Calculated properties

r²SCAN gives a (001)-oriented L10 MgIn surface (terminated by Mg over In) a work function Φ of 3.95 eV.
r²SCAN gives the (10-10) surface of PrPdZn [P-62m] (ending in Zn over Pd) a work function Φ of 3.80 eV.
r²SCAN gives a (10-11)-oriented La3Pd4 surface [R-3] (terminated by La over Pd and Pd) a work function Φ of 2.82 eV.
r2SCAN+rVV10 predicts that the (001) surface of In4As3Te [I-42m] (ending in half a plane of In over 2 As) has a work function Φ of 3.76 eV.
r²SCAN predicts that a (10-10)-oriented Ti9O2N4 surface [P-3c1] (terminated by Ti3O2 over Ti3N2) has a work function Φ of 3.40 eV.
r²SCAN predicts that a (112)-oriented PtB surface [I4/mmm] (terminated by B over 2 Pt) has a work function Φ of 5.40 eV.
r²SCAN predicts that a (0001)-oriented Ti5CuSb3 surface [P63/mcm] (terminated by Ti2Cu over Ti3Sb3) has a work function Φ of 3.21 eV.
r²SCAN predicts that a (100)-oriented MgInCr4Se8 surface [F-43m] (terminated by 2 Se over 2 Cr) has a work function Φ of 5.61 eV.